First-principles data

formula	symmetry	case	method	remark	result
monoclinic HfO2	P21/c, #14	defect pair of a Hf vacancy and Nb incorporated on the Hf sublattice, at the energy minimum of the migration path	HSE06	a rival form or path lies close; not checked against measurements	relaxation volume for q = -3, EF at the VBM 4.1 Å^3; charge-state -3 relaxation volume, Fermi level pinned to the conduction band edge 3.9 Å^3
Si2 Ta1	P6222, #180	interstitial B atom	r²SCAN	-	relaxation volume in a 243-site supercell 5.6 Å^3; nearest defect atom–Si distance 2.01 Å; net atomic charge of the B defect atom from Bader analysis -2.37 e
w-AlN	-	defect pair of an interstitial H atom and an Al vacancy, lowest-energy configuration for each charge state	HSE06	not checked against measurements	relaxation volume for q = -1, EF at the VBM 3.2 Å^3; charge-state -1 relaxation volume, Fermi level pinned to the conduction band edge -3.8 Å^3; strain derivative of the defect formation energy, dE_f/dε, for biaxial tension in the (001) plane, q = -1, EF at the VBM -205 meV/%; minimum ∂E_form/∂ε over orientations, uniaxial tension along [100] with lateral relaxation, charge state -1, Fermi level at Ev -84 meV/%; max ∂E_form/∂ε for [100] uniaxial stress, tension positive, maximum taken over orientations, charge state q = -1, εF = VBM -67 meV/%
low quartz (SiO2)	-	Sc incorporated on the Si sublattice, lowest-energy configuration for each charge state	HSE06	not checked against measurements	relaxation volume for q = -1, EF at the VBM 24.1 Å^3; charge-state -1 relaxation volume, Fermi level pinned to the conduction band edge 7.2 Å^3; strain derivative of the defect formation energy, dE_f/dε, for biaxial tension in the (001) plane, q = -1, EF at the VBM -97 meV/%; minimum ∂E_form/∂ε over orientations, uniaxial tension along [100] with lateral relaxation, charge state -1, Fermi level at Ev -71 meV/%; max ∂E_form/∂ε for [100] uniaxial stress, tension positive, maximum taken over orientations, charge state q = -1, εF = VBM 3 meV/%